DFT results

Formula & Symmetry & System & Method & Remark & Result & measured \\
\hline
trigonal CaEuSnCl6 & P312, No. 149 & - & r²SCAN+rVV10 & the magnetic order is undecided & maximum local magnetic moment 6.85 μ_B; saturation magnetisation μ_0M_s 0.31 T; ferromagnetic stabilization energy relative to the lowest competing magnetic order 0.0 meV per magnetic atom & - \\
Cs2PbF4 & Pbcn & - & r²SCAN & - & formation energy -2.7 eV/atom & - \\
beta-copper thiocyanate & P6_3mc, No. 186 & - & r²SCAN & - & hydrostatic piezoelectric coefficient d_h 0.9 pC/N; minimum principal piezoelectric strain coefficient for a field along the polar axis 0.2 pC/N; largest shear piezoelectric strain constant 2.9 pC/N; maximum thickness-shear electromechanical coupling coefficient k² 0.2 % & - \\
hexagonal YZnSi & P-6m2, No. 187 & - & r²SCAN+rVV10 & - & solar absorptance α_s (flat surface) 53 %; plasmonic figure of merit −ε′/ε″ at 633 nm 0.00; reflectivity R(λ = 633 nm) 50 %; visible light transmittance of a film 10 nm thick 30 %; absolute reflectance anisotropy between polarizations at 633 nm 22 points & - \\
rhombohedral CaCu4P2 & R-3m, No. 166 & compare: structure & LDA against the same structure & - & total energy in the local density approximation minus that of the lower structure in the attempt's report 50 meV per atom & - \\
rhombohedral BaHoNi2O6 & R3, No. 146 & - & r²SCAN & - & volume 11 Å³ per atom & - \\
orthorhombic Lu6YOs3 & Pmma, No. 51 & spin-restricted & r²SCAN & - & formation energy -0.3 eV/atom & - \\
tetragonal HfI & P4/nmm, No. 129 & - & rev-vdW-DF2 & - & ρ_calc 8.42 g cm⁻³; decomposition energy ΔE_d (compound minus competing phases) 400 meV per atom; electronic density of states at the Fermi level N(E_F) 0.37 per eV per atom & - \\
orthorhombic CsLa2CuSe4 & Cmcm, No. 63 & - & r²SCAN & - & ρ_calc 5.40 g cm⁻³; decomposition energy ΔE_d (compound minus competing phases) -20 meV per atom; E_coh 4.66 eV/atom & - \\
rhombohedral caesium dichlorobromide & R-3m, No. 166 & - & r²SCAN+rVV10 & without LO-TO splitting & top zone-centre optical mode 274 1/cm & - \\
orthorhombic aluminum oxide & Pna2_1, No. 33 & - & GGA-PBEsol & - & high-frequency dielectric constant 3.26; frequency of the lowest-lying optic mode at the zone centre 133 1/cm; ω_max(Γ) with LO–TO splitting 923 1/cm; inverse effective dielectric constant (1/ε_∞ − 1/ε_0) 0.223 & Al2O3 (R-3c): electronic permittivity = 3.1 (single crystal, 300 K) \\
Yb3Ag3Ge2As & P-62m & - & r²SCAN & - & formation energy -0.7 eV/atom & - \\
tetragonal LiPdCu6 & I4/mmm, No. 139 & - & r²SCAN & - & ρ_calc 8.62 g cm⁻³; E_coh 3.72 eV/atom; electronic density of states at the Fermi level N(E_F) 0.287 per eV per atom & - \\
cubic YNi2 & Fd-3m, No. 227 & - & r²SCAN & - & formation energy -0.4 eV/atom & - \\
monoclinic silver isocyanate & P2_1/m, No. 11 & - & r²SCAN+D4 & - & formation energy -0.3 eV/atom & formation enthalpy = -22.8 kcal/mol (cyanate, 298 K) \\
rhombohedral ZnInCl3 & R3m, No. 160 & - & r²SCAN & - & ρ_calc 4.03 g cm⁻³; E_coh 2.71 eV/atom & - \\
orthorhombic LuMgF5 & Pmma, No. 51 & - & r²SCAN & - & ρ_calc 5.06 g cm⁻³; decomposition energy ΔE_d (compound minus competing phases) 96 meV per atom; E_coh 5.55 eV/atom & - \\
LiAlH4 & I41/a & - & r²SCAN+rVV10 & - & Raman scattering efficiency of the strongest peak in the 1500–3000 cm⁻¹ range 1619.7 10⁻⁹ per cm and steradian & - \\
hexagonal BiMg2GaTe2 & P6_3/mmc, No. 194 & - & rev-vdW-DF2 & - & formation energy -0.4 eV/atom & - \\
monoclinic BaNiP2 & P2_1/c, No. 14 & - & r²SCAN & - & net magnetic moment μ 0.0 μB per atom & - \\
orthorhombic Ba2(NO2)(OH)3 & Amm2, No. 38 & - & HSE06+D3 & - & theoretical band gap E_g 4.5 eV & - \\
monoclinic TiMoO2(PO4)2 & C2/c, No. 15 & - & r²SCAN+rVV10 & - & net magnetic moment μ 0.0 μB per atom & - \\
orthorhombic K2NiS2 & Immm, No. 71 & - & r²SCANh & - & theoretical direct gap E_g^dir 2.45 eV; ρ_calc 2.96 g cm⁻³ & - \\
triclinic sodium tetratellurite & P-1, No. 2 & - & derived from HSE06 and from r²SCAN's bands fitted to HSE06's (with spin-orbit coupling) & - & theoretical SOC-corrected band gap 4.20 eV & - \\
cubic ZrOsTe & F-43m, No. 216 & - & GGA-PBE & - & net magnetic moment μ 0.0 μB per atom & - \\
CaHf2S4 & R-3m & - & r²SCAN+rVV10 & - & net magnetic moment μ 0.0 μB per atom & - \\
orthorhombic NaLi2PS4 & Pna2_1, No. 33 & - & r²SCAN & - & volume 22 Å³ per atom & - \\
Ca2HoTaO6 & P21/c & - & HSE & 4f levels left out & theoretical direct gap E_g^dir 5.73 eV & - \\
rhombohedral ordered Na0.5Li0.5NbO3 & R3, No. 146 & - & PBE0 & - & formation energy -2.6 eV/atom & - \\
monoclinic barium pyroarsenate & C2, No. 5 & - & r²SCAN & - & formation energy -2.2 eV/atom & - \\
V2WOs2Si & P4/mmm & - & GGA-PBEsol & - & ρ_calc 14.40 g cm⁻³; electronic density of states at the Fermi level N(E_F) 0.53 per eV per atom & - \\
hexagonal Mg6IrAl2 & P-62m, No. 189 & - & r²SCAN & - & solar absorptance α_s (flat surface) 26 %; plasmonic figure of merit −ε′/ε″ at 532 nm 0.63; reflectivity R(λ = 532 nm) 67 %; visible light transmittance of a film 10 nm thick 19 % & - \\